Crystal & Space group & Case & Functional & Average nearest-neighbor distance [Å] & Average of the 4 shortest interatomic distances from the Pb site [Å] \\
\hline
MgPbHg2Te4 & I-42m & on the lattice of MgCdHg2Te4 & DFT (PBEsol) & 2.760 & 3.024 \\